The boron–aluminum complex ($\mathrm{B_{C}}$–$\mathrm{Al_{Si}}$) in 3C-CSi [F-43m] was studied in DFT-HSE06 (remark: Al_Si(0) may not be converged), where its E$_{bind}$ (positive if bound) for ($\mathrm{Al_{Si}}$-$\mathrm{B_{C}}$)$^{×}$ from $\mathrm{Al_{Si}}^{×}$ + $\mathrm{B_{C}}^{×}$ equals 1.11 eV.

Within DFT-r2SCAN, a (110)-oriented AlNbZn surface [Imma] (a half layer of Nb termination above ZnAl) is found to have a direction-averaged surface stress (tensile positive) of 1.7 N/m.

Within DFT-HSE06, C$_{17}$H$_{11}$LaO$_{11}$ [P-1] is found to have a calculated E$_g$ (1L) of 3.96 eV.

Within r²SCAN+rVV10 with HSE06 band edges, a missing magnesium atom ($\mathrm{v_{Mg}}$) in MgSe$_2$Zn [Pmn2$_1$] is found to have a transition level ε(−/2−) measured from the VBM of 1.55 eV and a transition level ε(−/2−) measured down from the CBM of 1.45 eV.

Within r²SCAN+rVV10 with HSE06 band edges, antisite antimony on the gallium sublattice ($\mathrm{Sb_{Ga}}$) in CuAu-ordered AsGa$_2$Sb (remark: further charges may be stable) is found to have a zero-phonon line (ZPL) for hole capture at q = 0 of 0.44 eV, a lattice relaxation energy for hole capture by the 0 charge state of 0.20 eV, a mean phonon energy E$_{ph}$ for capture of a hole by the 0 charge state of 15 meV, a Huang–Rhys factor S (lower bound, hole capture, q = 0) of 12.9, a classical energy barrier for hole capture by multiphonon emission at charge 0 of 0.08 eV and an emission peak energy for radiative hole capture in charge state 0 of 0.25 eV.

Antisite silver on the zinc sublattice ($\mathrm{Ag_{Zn}}$) in AgGaSe$_4$Zn$_2$ [I-42m] was studied in DFT-HSE06, where its transition level ε(0/−) measured from the VBM equals 0.44 eV and its transition level ε(0/−) measured down from the CBM equals 1.40 eV.

a (110)-oriented O$_{17}$Sr$_5$Ta$_5$ surface [Pnnm] (O termination above O, O (out of SrO), O, Ta$_2$O$_2$ and 2 Sr) was studied in DFT-r2SCAN, where its vacuum work function equals 3.01 eV.

Interstitial lithium ($\mathrm{Li_{i}}$) in antifluorite Cl$_6$K$_2$Pt was studied in r²SCAN+rVV10 with HSE06 band edges (remark: further charges may be stable), where its transition level ε(+/0) measured from the VBM equals 2.14 eV and its transition level ε(+/0) measured down from the CBM equals 0.92 eV.